Computed values

Experimentally, AuIn2 (Fm-3m) has a formation enthalpy of -18 kcal/mol (298.15 K). Within AM05, AuIn2 (P4/mmm) is found to have an E_form of -0.1 eV atom⁻¹.
Sc3Y2N5 (Immm) was studied in r²SCAN, where its E_form equals -2.1 eV atom⁻¹.
V2Te (I4/mmm) was studied in RPA@r2SCAN, where its E_form equals 0.0 eV atom⁻¹.
AgZn2GaO4 (I-42m) was studied in LAK (remark: doubtful: it includes the strain energy of another functional's geometry), where its E_form equals -1.6 eV atom⁻¹.
Within r²SCAN, InVO4 (Cmcm) is found to have an E_form of -2.3 eV atom⁻¹.
Within r²SCAN, HfTa2MoO6 (R3) is found to have an E_form of -2.3 eV atom⁻¹.
Within PET-MAD-S 1.6 (machine-learned potential), Ga2SbTe3Se (Cm) is found to have an E_form of -0.3 eV atom⁻¹.
Within DFT-LDA, RbZnP (P4/nmm) (remark: doubtful: it includes the strain energy of another functional's geometry) is found to have an E_form of -0.4 eV atom⁻¹.
Within PBEsol+D3, Li2SrO2 (P-3m1) is found to have an E_form of -2.4 eV atom⁻¹.
Within PET-MAD-S 1.6 (machine-learned potential), La3Sn (Pm-3m) is found to have an E_form of -0.5 eV atom⁻¹.
LaYZn2In2 (P-3m1) was studied in DFT-LDA (remark: doubtful: it includes the strain energy of another functional's geometry), where its E_form equals -0.5 eV atom⁻¹.
SrAl2Si2O8 (P-3) was studied in r2SCAN+rVV10, where its E_form equals -3.3 eV atom⁻¹.